Relaxed structures from a DFT study of these cases:
- an O vacancy with 2 N in place of 2 O beside it near the interface of Al2O3 on cation-terminated In0.5Ga0.5As(001)
- an O vacancy near the interface of Al2O3 on cation-terminated In0.5Ga0.5As(001)

They can include metastable forms and reference structures, such as a clean host or a free molecule. Learned potentials proposed many of the starting structures, and made any amorphous part.

A periodic cell (Al58As48Ga28H2In28O97, charge +2), relaxed in HSE06:
261
Lattice="11.849 0 0 0 11.7451 0 0.4268 0.5867 31.418" pbc="T T T"
In 6.512 5.616 0.042
In 0.501 0.061 0.118
Ga 9.066 3.1 0.075
O 7.895 10.58 0.122
Ga 2.667 3.284 0.236
In 11.419 6.59 0.305
In 6.153 0.03 0.459
Ga 2.932 9.148 0.866
Ga 8.976 9.253 0.851
As 4.387 4.716 1.517
As 7.643 1.793 1.661
As 10.248 4.68 1.651
As 1.69 1.667 1.84
As 1.545 7.465 1.84
As 7.53 7.455 1.756
As 10.554 10.756 1.897
As 4.443 10.618 2.014
In 0.05 3.218 3.125
In 5.933 3.258 3.083
Ga 9.031 0.367 3.229
Ga 3.107 6.076 3.189
Ga 8.894 6.064 3.245
In 6.013 8.959 3.3
In 0.094 9.109 3.338
Ga 3.028 0.347 3.402
As 1.685 4.641 4.637
As 7.641 10.548 4.633
As 4.474 1.807 4.73
As 10.32 1.845 4.718
As 7.521 4.631 4.693
As 4.341 7.592 4.731
As 10.302 7.573 4.684
As 1.692 10.558 4.798
In 6.049 0.258 6.139
In 0.103 6.138 6.122
Ga 8.967 9.088 6.138
In 11.902 0.328 6.162
Ga 3.044 3.235 6.16
Ga 8.932 3.244 6.181
In 5.982 6.143 6.163
Ga 3.038 9.093 6.226
As 1.669 1.781 7.633
As 7.596 1.756 7.646
As 4.388 4.7 7.649
As 10.328 4.707 7.625
As 1.651 7.622 7.646
As 7.574 7.643 7.614
As 4.425 10.579 7.642
As 10.318 10.576 7.615
Ga 3.04 0.313 9.081
Ga 8.973 0.3 9.092
In 5.999 3.238 9.094
In 11.916 3.241 9.101
Ga 3.03 6.172 9.095
Ga 8.961 6.191 9.065
In 5.987 9.093 9.106
In 11.906 9.117 9.083
As 7.592 10.576 10.546
As 4.404 1.78 10.565
As 10.338 1.766 10.591
As 1.646 4.743 10.568
As 7.586 4.742 10.558
As 4.386 7.625 10.591
As 10.32 7.642 10.559
As 1.64 10.607 10.551
In 6.028 0.32 11.999
Ga 3.031 3.278 11.979
Ga 8.972 3.289 11.999
In 11.919 6.209 12.049
Ga 2.981 9.117 11.98
Ga 8.948 9.112 11.989
In 11.928 0.307 12.082
In 6.004 6.184 12.07
As 4.39 10.566 13.401
As 7.631 1.805 13.461
As 1.684 1.857 13.481
As 4.383 4.704 13.512
As 10.326 4.748 13.527
As 7.613 7.69 13.538
As 10.279 10.542 13.51
As 1.587 7.746 13.55
Ga 3.078 0.326 14.806
Ga 8.988 0.342 14.925
In 5.966 3.16 14.932
Ga 2.985 6.229 14.88
In 6.013 9.22 14.913
In 11.917 3.279 14.985
Ga 8.973 6.227 15
In 11.743 9.091 15.104
As 7.67 4.605 16.333
As 4.44 7.673 16.346
As 1.559 10.794 16.259
As 4.495 1.563 16.403
As 1.624 4.853 16.406
As 7.35 10.909 16.438
As 10.448 1.669 16.451
As 10.245 7.567 16.784
Ga 2.81 9.105 17.428
Ga 3.112 3.226 17.473
In 5.86 5.893 17.561
Ga 8.786 9.407 17.582
Ga 9.009 3.095 17.794
In 0.502 0.688 18.064
O 4.663 4.091 18.198
O 1.488 8.006 18.201
In 0.38 6.231 18.313
In 6.059 0.642 18.469
O 1.761 2.334 18.607
O 7.969 1.825 18.734
H 9.8 3.99 18.812
O 2.738 10.061 19.117
O 8.619 10.197 19.293
O 4.128 0.855 19.646
Al 1.32 8.989 19.629
O 3.332 5.793 19.726
O 6.054 6.037 19.715
O 0.743 4.728 19.837
Al 4.73 4.819 19.782
O 5.645 10.424 19.788
O 11.487 9.423 19.921
O 11.601 11.882 19.951
Al 1.293 3.096 20.106
Al 3.929 10.887 20.15
Al 10.203 10.711 20.181
Al 8.236 1.661 20.465
O 11.723 7.036 20.472
Al 7.185 9.985 20.55
O 6.503 1.36 20.77
O 11.595 2.579 20.843
Al 4.473 2.053 20.896
O 5.378 3.635 20.931
O 2.264 8.281 20.95
O 9.461 0.519 21.099
Al 3.091 6.776 21.058
O 2.834 3.084 21.157
O 8.635 3.204 21.347
Al 0.396 5.621 21.29
Al 6.226 6.805 21.309
O 7.21 8.313 21.258
Al 10.995 8.394 21.397
O 9.59 9.641 21.52
Al 11.506 0.914 21.662
O 3.131 10.603 21.788
Al 10.378 3.332 21.939
Al 6.92 3.729 21.913
O 4.573 6.92 21.994
O 7.323 11.038 21.991
O 2.033 5.725 22.12
O 4.443 0.972 22.311
O 10.947 4.957 22.289
O 6.936 5.476 22.314
O 1.342 0.983 22.372
Al 6.2 0.652 22.487
O 9.896 7.403 22.484
Al 2.172 9.213 22.466
Al 2.814 4.139 22.607
Al 8.503 8.521 22.602
O 0.37 9.001 22.582
Al 9.095 11.253 22.781
O 10.974 11.391 22.918
Al 2.881 12.004 22.93
O 6.692 2.448 23.082
O 10.999 2.253 23.202
O 4.199 4.691 23.519
Al 10.243 6.076 23.576
O 2.923 8.097 23.638
O 1.473 3.725 23.68
O 8.887 0.986 23.837
Al 1.056 1.999 23.843
Al 3.822 6.541 23.759
O 8.763 9.829 23.826
Al 11.85 10.206 23.844
O 7.595 7.64 23.888
Al 7.22 5.952 24.048
O 1.86 10.354 24.059
O 8.913 5.141 24.223
O 6.296 12.056 24.312
O 2.779 1.308 24.381
Al 7.4 1.66 24.469
O 11.751 6.371 24.479
O 5.287 6.711 24.725
Al 1.132 5.118 24.797
Al 10.275 1.615 24.9
O 6.746 4.658 25.15
Al 2.454 8.974 25.105
O 12.056 1.354 25.219
Al 4.974 4.662 25.211
O 2.69 5.82 25.177
Al 8.209 8.857 25.182
O 11.094 9.542 25.274
O 6.389 9.481 25.406
O 9.519 7.499 25.548
Al 8.523 4.085 25.691
O 10.259 3.327 25.761
Al 11.438 7.767 25.756
Al 6.116 11.171 25.846
Al 3.697 1.456 25.905
O 7.894 2.425 25.908
O 4.567 3.043 25.927
Al 5.431 8.095 25.899
O 1.302 8.278 26.202
O 3.773 8.699 26.209
O 1.029 4.288 26.346
O 9.737 12.19 26.259
O 4.597 11.786 26.458
O 8.627 9.632 26.742
Al 10.302 10.472 26.729
Al 0.734 1.011 26.844
O 4.517 5.347 26.9
Al 2.63 5.051 27.049
O 2.386 1.455 27.121
Al 11.403 3.629 27.115
O 11.163 6.546 27.083
Al 9.398 6.608 27.075
O 6.596 7.405 27.072
O 12.099 11.146 27.094
O 8.686 5.021 27.213
O 6.958 12.009 27.197
Al 8.46 1.25 27.356
Al 2.635 8.059 27.609
Al 4.851 3.647 27.718
O 11.533 2.022 27.863
O 1.933 6.419 27.966
Al 5.595 6.31 28.145
Al 7.65 8.787 28.077
O 3.111 3.769 28.215
O 10.858 9.396 28.213
O 4.914 2.058 28.402
O 8.624 2.66 28.441
O 4.183 7.529 28.42
O 6.082 9.653 28.439
Al 5.451 12.089 28.355
O 6.227 4.605 28.471
Al 12.131 6.164 28.481
O 8.883 7.419 28.487
Al 0.4 10.35 28.631
Al 7.959 4.216 28.714
O 11.743 4.455 28.698
O 2.003 9.491 28.68
Al 3.087 1.916 28.759
O 9.271 12.059 28.825
O 3.746 11.867 29.112
Al 10.673 1.283 29.267
Al 5.212 8.534 29.444
Al 10.017 8.437 29.475
O 8.475 9.487 29.519
O 6.207 7.09 29.747
O 11.47 7.158 29.702
Al 3.061 10.449 29.761
Al 8.103 11.146 29.786
O 11.806 11.684 29.752
O 6.54 12.002 29.826
O 1.704 2.074 29.898
Al 0.631 3.484 30.034
O 8.3 4.725 30.424
O 10.872 2.622 30.539
O 4.202 9.354 30.589
H 4.119 3.196 30.672
O 1.495 4.603 31.05
O 10.459 8.776 31.192
O 2.18 10.762 31.24

A periodic cell (Al58As48Ga28H2In28O97, charge +2), relaxed in HSE06:
261
Lattice="11.849 0 0 0 11.7451 0 0.4268 0.5867 31.418" pbc="T T T"
In 6.526 5.613 0.041
In 0.505 0.07 0.108
Ga 9.078 3.098 0.07
O 7.899 10.59 0.117
Ga 2.675 3.284 0.23
In 11.429 6.597 0.303
In 6.156 0.042 0.442
Ga 8.983 9.261 0.841
Ga 2.941 9.159 0.871
As 4.398 4.719 1.52
As 10.26 4.683 1.649
As 7.651 1.796 1.661
As 1.7 1.668 1.838
As 1.556 7.47 1.845
As 7.544 7.459 1.755
As 10.562 10.761 1.894
As 4.459 10.627 2.014
In 0.065 3.223 3.121
In 5.945 3.265 3.085
Ga 9.042 0.371 3.228
Ga 3.124 6.081 3.19
Ga 8.908 6.07 3.243
In 6.03 8.966 3.296
In 0.103 9.117 3.337
Ga 3.041 0.352 3.401
As 1.702 4.642 4.64
As 7.656 10.551 4.639
As 4.487 1.811 4.734
As 10.336 1.849 4.719
As 7.536 4.639 4.698
As 4.359 7.599 4.735
As 10.316 7.577 4.688
As 1.705 10.563 4.8
In 6.064 0.265 6.141
In 0.121 6.141 6.12
Ga 8.984 9.093 6.143
In 11.917 0.333 6.166
Ga 3.06 3.237 6.166
Ga 8.95 3.251 6.181
In 6.002 6.156 6.17
Ga 3.054 9.097 6.227
As 1.685 1.782 7.647
As 7.616 1.761 7.647
As 10.348 4.713 7.63
As 1.668 7.623 7.648
As 7.596 7.651 7.633
As 4.442 10.583 7.646
As 10.336 10.58 7.625
As 4.409 4.705 7.653
Ga 3.059 0.31 9.09
Ga 8.989 0.306 9.097
In 6.028 3.249 9.095
In 11.929 3.244 9.111
Ga 3.047 6.173 9.095
Ga 8.992 6.197 9.076
In 6.006 9.11 9.117
In 11.925 9.115 9.087
As 4.432 1.788 10.561
As 10.351 1.768 10.605
As 1.661 4.749 10.577
As 7.624 4.744 10.57
As 4.408 7.623 10.591
As 10.349 7.647 10.585
As 1.665 10.59 10.563
As 7.608 10.595 10.566
In 6.055 0.357 12.021
Ga 3.053 3.276 11.969
Ga 8.999 3.294 12.027
Ga 3.007 9.096 11.996
Ga 8.965 9.124 12.001
In 11.942 0.293 12.076
In 6.045 6.202 12.062
In 11.951 6.214 12.08
As 4.414 10.57 13.388
As 1.713 1.837 13.454
As 7.638 1.848 13.515
As 4.423 4.713 13.488
As 10.29 10.551 13.524
As 10.365 4.744 13.566
As 1.637 7.723 13.611
As 7.623 7.71 13.555
Ga 3.083 0.303 14.793
Ga 9.013 0.369 14.945
Ga 3.07 6.189 14.919
In 6.039 9.275 14.928
In 5.932 3.196 14.98
In 11.992 3.256 14.986
Ga 8.975 6.225 14.999
In 11.755 9.089 15.11
As 1.562 10.781 16.268
As 4.533 1.492 16.388
As 10.487 1.684 16.437
As 1.817 4.702 16.424
As 7.637 4.659 16.397
As 4.453 7.759 16.402
As 7.395 10.931 16.477
As 10.253 7.541 16.791
Ga 2.75 9.114 17.525
Ga 3.096 2.936 17.649
Ga 8.818 9.414 17.623
In 6.219 6.382 17.657
Ga 9.104 3.16 17.781
In 0.447 0.589 18.095
In 0.451 6.108 18.138
O 1.471 7.919 18.22
In 6.05 0.625 18.53
O 1.629 2.251 18.65
O 8.104 1.892 18.696
H 9.938 4.125 18.7
O 4.401 3.332 18.924
O 2.622 10.006 19.178
O 8.586 10.213 19.32
O 4.077 0.762 19.583
O 3.519 5.9 19.606
O 6.182 6.001 19.723
Al 1.186 8.759 19.733
O 0.748 4.786 19.806
Al 4.811 4.793 19.804
O 5.601 10.364 19.795
O 11.381 9.42 19.875
O 11.565 11.885 19.986
Al 1.23 3.12 20.114
Al 3.872 10.835 20.143
Al 10.164 10.74 20.198
Al 8.278 1.732 20.426
O 11.914 7.195 20.539
O 6.529 1.399 20.611
Al 4.404 2.234 20.588
Al 7.146 10.014 20.575
O 11.535 2.619 20.827
Al 3.183 6.792 21.006
O 2.369 8.307 20.998
O 9.45 0.566 21.122
O 2.755 3.13 21.137
O 5.403 3.753 21.103
O 8.654 3.275 21.332
Al 0.466 5.696 21.274
Al 6.278 6.815 21.341
O 7.222 8.339 21.273
Al 10.974 8.463 21.428
O 9.569 9.705 21.566
Al 11.462 0.951 21.674
O 3.161 10.672 21.836
Al 10.381 3.403 21.944
Al 6.962 3.795 21.953
O 4.63 6.915 21.993
O 7.284 11.114 21.972
O 4.441 1.183 22.129
O 2.118 5.734 22.052
O 10.984 5.033 22.247
O 1.32 1.046 22.34
O 7.019 5.534 22.347
Al 6.158 0.77 22.382
O 9.893 7.442 22.476
O 0.384 9.085 22.541
Al 2.205 9.264 22.506
Al 2.845 4.142 22.6
Al 8.494 8.56 22.629
Al 2.948 0.457 22.778
Al 9.078 11.286 22.789
O 6.765 2.444 23.03
O 10.966 11.437 22.955
O 10.986 2.309 23.205
O 4.199 4.714 23.549
Al 10.262 6.111 23.566
O 1.475 3.77 23.668
O 2.948 8.11 23.659
Al 1.051 2.039 23.827
Al 3.837 6.556 23.762
O 8.723 9.873 23.843
O 8.887 0.991 23.861
O 7.603 7.673 23.912
Al 11.865 10.242 23.861
Al 7.246 5.987 24.083
O 1.824 10.314 24.124
O 8.947 5.163 24.231
O 2.807 1.361 24.316
O 6.22 12.105 24.261
Al 7.388 1.652 24.453
O 11.763 6.403 24.474
O 5.303 6.724 24.736
Al 1.138 5.143 24.805
Al 10.278 1.62 24.897
O 6.766 4.665 25.141
Al 2.444 8.965 25.132
O 12.067 1.37 25.203
Al 4.991 4.677 25.216
O 2.689 5.847 25.197
Al 8.203 8.887 25.203
O 11.08 9.549 25.272
O 6.379 9.503 25.414
O 9.517 7.519 25.563
Al 8.536 4.083 25.687
O 10.26 3.326 25.769
Al 11.436 7.784 25.773
Al 6.086 11.202 25.795
Al 3.7 1.472 25.866
O 7.887 2.427 25.891
O 4.584 3.053 25.923
Al 5.428 8.113 25.909
O 1.294 8.274 26.239
O 3.768 8.694 26.238
O 1.03 4.298 26.344
O 9.75 12.199 26.263
O 4.581 11.8 26.446
Al 10.304 10.479 26.73
Al 0.738 1.015 26.828
O 8.627 9.646 26.763
O 4.527 5.354 26.904
Al 2.637 5.061 27.045
O 2.39 1.469 27.087
Al 11.409 3.632 27.114
O 11.162 6.539 27.082
Al 9.398 6.61 27.078
O 6.595 7.418 27.08
O 12.104 11.151 27.093
O 8.683 5.023 27.211
O 6.947 12.016 27.16
Al 8.454 1.251 27.339
Al 2.636 8.055 27.63
Al 4.856 3.65 27.715
O 11.545 2.023 27.86
O 1.939 6.412 27.985
Al 7.653 8.79 28.089
O 3.114 3.77 28.205
Al 5.599 6.315 28.152
O 10.864 9.395 28.211
Al 5.451 12.091 28.333
O 4.918 2.061 28.401
O 8.623 2.657 28.431
O 4.186 7.525 28.446
O 6.231 4.608 28.477
Al 12.132 6.162 28.481
O 8.887 7.42 28.493
O 6.09 9.657 28.461
Al 0.406 10.352 28.627
Al 3.09 1.914 28.734
Al 7.962 4.214 28.709
O 11.744 4.453 28.7
O 2.004 9.49 28.697
O 9.269 12.057 28.814
O 3.745 11.865 29.093
Al 10.672 1.281 29.255
Al 10.025 8.438 29.476
Al 5.219 8.535 29.459
O 8.485 9.486 29.532
O 11.473 7.156 29.704
O 6.219 7.093 29.756
Al 3.067 10.454 29.764
Al 8.104 11.146 29.779
O 11.805 11.685 29.751
O 6.545 12.011 29.81
O 1.717 2.073 29.888
Al 0.639 3.48 30.025
O 8.309 4.72 30.422
O 10.878 2.618 30.534
O 4.209 9.363 30.599
H 4.138 3.21 30.673
O 1.498 4.595 31.052
O 10.474 8.782 31.192
O 2.193 10.777 31.247

A periodic cell (Al58As48Ga28H2In28O97, charge -1, net moment 1 μB), relaxed in HSE06:
261
Lattice="11.849 0 0 0 11.7451 0 0.4268 0.5867 31.418" pbc="T T T"
In 6.512 5.64 0.03
In 0.504 0.107 0.078
Ga 9.088 3.131 0.073
O 7.872 10.586 0.121
Ga 2.672 3.307 0.243
In 11.418 6.612 0.272
In 6.147 0.054 0.461
Ga 2.931 9.168 0.847
Ga 8.969 9.271 0.841
As 4.401 4.732 1.531
As 7.657 1.81 1.659
As 10.266 4.703 1.653
As 1.693 1.673 1.839
As 1.551 7.474 1.823
As 7.537 7.464 1.759
As 10.561 10.769 1.878
As 4.446 10.622 2.016
In 0.057 3.224 3.132
In 5.946 3.267 3.094
Ga 9.038 0.366 3.227
Ga 3.114 6.087 3.193
Ga 8.903 6.071 3.25
In 6.017 8.962 3.305
In 0.096 9.116 3.326
Ga 3.027 0.346 3.405
As 1.698 4.64 4.64
As 7.651 10.544 4.635
As 4.484 1.798 4.728
As 10.329 1.837 4.722
As 7.536 4.633 4.705
As 4.352 7.589 4.743
As 10.319 7.569 4.683
As 1.697 10.549 4.801
In 0.113 6.127 6.138
Ga 8.977 9.075 6.145
In 6.054 0.247 6.153
In 11.906 0.313 6.183
Ga 3.054 3.221 6.171
Ga 8.941 3.228 6.202
In 5.994 6.139 6.192
Ga 3.043 9.082 6.246
As 1.682 1.762 7.642
As 10.347 4.686 7.633
As 7.595 7.638 7.631
As 10.328 10.543 7.623
As 7.605 1.729 7.658
As 4.404 4.672 7.655
As 1.663 7.602 7.66
As 4.44 10.56 7.653
Ga 3.048 0.284 9.11
Ga 8.976 0.254 9.118
In 6.006 3.208 9.129
In 11.926 3.211 9.133
Ga 3.045 6.14 9.118
Ga 8.983 6.168 9.092
In 6.01 9.089 9.146
In 11.907 9.081 9.12
As 4.411 1.743 10.588
As 10.349 1.708 10.588
As 1.658 4.712 10.584
As 7.617 4.707 10.556
As 4.426 7.578 10.585
As 10.338 7.601 10.598
As 1.654 10.563 10.562
As 7.61 10.554 10.604
Ga 3.035 3.24 12.023
Ga 8.991 3.232 12.014
Ga 3.009 9.052 11.99
In 11.923 0.245 12.112
In 6.047 0.321 12.078
In 6.056 6.156 12.099
In 11.941 6.162 12.119
Ga 8.953 9.05 12.07
As 4.419 10.493 13.384
As 1.656 1.816 13.492
As 7.603 1.87 13.519
As 10.355 4.639 13.538
As 4.419 4.675 13.501
As 10.297 10.494 13.547
As 7.655 7.586 13.61
As 1.673 7.664 13.569
Ga 3.078 12.006 14.76
Ga 8.94 0.326 14.916
Ga 3.103 6.172 14.973
In 5.946 9.07 14.96
In 11.934 3.234 15.099
In 5.985 3.289 15.084
Ga 8.994 6.007 15.104
In 11.8 8.981 15.113
As 1.607 10.704 16.22
As 4.51 1.497 16.318
As 7.415 10.757 16.33
As 10.338 1.645 16.488
As 1.787 4.707 16.471
As 4.556 7.499 16.508
As 7.55 4.699 16.659
As 10.361 7.394 16.691
Ga 2.915 9.03 17.393
Ga 9.309 9.619 17.372
Ga 3.069 2.91 17.625
In 0.366 0.491 17.984
Ga 8.828 2.913 17.984
In 6.833 6.959 18.057
O 1.531 7.987 18.149
In 0.473 6.182 18.246
In 6.092 0.433 18.256
O 1.617 2.112 18.572
O 7.855 1.524 18.915
O 4.352 3.327 18.937
H 9.658 3.724 19.026
O 2.828 10.01 19.08
O 8.732 10.078 19.161
O 3.442 6.028 19.503
O 4.385 0.695 19.605
Al 1.38 8.966 19.582
O 5.735 10.214 19.637
O 0.75 4.634 19.74
Al 4.672 4.859 19.723
Al 7.209 9.248 19.692
O 6.159 5.821 19.817
O 11.54 9.343 19.859
O 11.667 11.766 19.933
Al 1.183 2.966 20.049
Al 10.219 10.629 20.135
Al 4.062 10.776 20.118
O 11.826 6.972 20.475
Al 4.405 2.266 20.557
Al 8.048 1.491 20.732
O 11.508 2.504 20.821
O 6.308 2.217 20.896
O 2.313 8.318 20.945
Al 3.155 6.811 20.977
O 9.604 0.491 21.102
O 2.631 2.938 21.075
Al 0.505 5.522 21.222
O 7.252 8.198 21.169
O 4.795 4.044 21.346
Al 11.056 8.343 21.345
Al 6.24 6.7 21.364
O 9.652 9.551 21.439
O 8.609 3.104 21.491
Al 11.466 0.838 21.597
O 3.229 10.633 21.789
Al 10.338 3.288 21.93
Al 6.735 3.706 21.891
O 7.386 11.953 21.92
O 2.169 5.668 21.973
O 4.596 6.947 21.991
O 4.341 1.224 22.167
O 11.008 4.913 22.217
O 1.282 0.932 22.378
Al 3.121 4.096 22.403
O 6.976 5.441 22.375
O 9.932 7.393 22.472
Al 8.537 8.56 22.483
O 0.387 9.046 22.531
Al 2.202 9.255 22.456
Al 6.024 1.116 22.589
Al 9.022 11.497 22.787
Al 2.913 12.127 22.798
O 10.91 11.451 23.009
O 11.046 2.35 23.261
O 6.568 2.712 23.345
Al 10.332 6.025 23.472
O 1.653 3.755 23.595
O 2.923 8.109 23.627
O 4.198 4.769 23.678
O 8.578 9.972 23.657
Al 1.067 2.075 23.77
Al 3.85 6.573 23.775
O 7.633 7.698 23.826
Al 11.85 10.233 23.801
O 8.891 1.16 23.947
Al 7.344 5.99 24.04
O 1.829 10.335 24.061
O 9.005 5.186 24.25
O 2.833 1.289 24.35
O 6.214 0.479 24.371
O 11.791 6.362 24.437
Al 7.385 1.784 24.57
Al 1.227 5.11 24.711
O 5.295 6.817 24.748
Al 10.348 1.697 24.901
Al 2.432 8.983 25.082
Al 8.205 8.954 25.083
O 12.127 1.472 25.227
Al 5.069 4.703 25.233
O 2.668 5.941 25.244
O 11.061 9.569 25.227
O 6.837 4.811 25.25
O 6.383 9.564 25.398
O 9.503 7.584 25.552
Al 8.569 4.152 25.721
Al 11.433 7.777 25.691
O 10.268 3.369 25.804
Al 3.731 1.491 25.867
Al 5.423 8.175 25.89
Al 6.121 11.252 25.851
O 7.87 2.526 26.035
O 4.645 3.067 25.958
O 1.277 8.32 26.204
O 3.754 8.775 26.209
O 9.788 0.517 26.287
O 1.064 4.319 26.301
O 4.623 11.847 26.539
O 8.626 9.718 26.677
Al 10.321 10.52 26.68
Al 0.78 1.063 26.825
O 4.553 5.386 26.907
Al 2.646 5.122 27.003
O 11.165 6.584 27.049
O 2.431 1.503 27.112
Al 11.46 3.674 27.09
Al 9.402 6.672 27.05
O 6.592 7.495 27.087
O 12.134 11.192 27.054
O 6.989 12.066 27.216
O 8.736 5.071 27.256
Al 8.493 1.313 27.37
Al 2.632 8.109 27.583
Al 4.872 3.691 27.723
O 11.594 2.077 27.873
O 1.949 6.468 27.974
Al 7.66 8.864 28.018
Al 5.615 6.356 28.126
O 3.122 3.828 28.199
O 10.856 9.47 28.2
Al 5.449 12.147 28.346
Al 12.139 6.22 28.439
O 4.19 7.584 28.403
O 6.095 9.722 28.449
O 4.937 2.124 28.466
O 8.744 2.702 28.517
O 6.269 4.646 28.478
O 8.888 7.488 28.46
Al 0.406 10.418 28.598
Al 3.108 1.974 28.745
Al 8.005 4.253 28.718
O 11.783 4.507 28.682
O 1.999 9.542 28.676
O 9.272 12.1 28.846
O 3.747 11.921 29.134
Al 10.651 1.374 29.237
Al 10.017 8.495 29.444
Al 5.222 8.579 29.423
O 8.479 9.54 29.488
O 11.472 7.203 29.674
Al 3.062 10.492 29.75
O 11.81 11.757 29.723
O 6.191 7.122 29.758
Al 8.092 11.188 29.774
O 6.537 12.055 29.835
O 1.744 2.134 29.91
Al 0.66 3.538 30.013
O 8.317 4.765 30.441
O 10.906 2.678 30.548
O 4.205 9.392 30.576
H 4.146 3.249 30.691
O 1.504 4.64 31.071
O 10.446 8.796 31.177
O 2.178 10.792 31.237
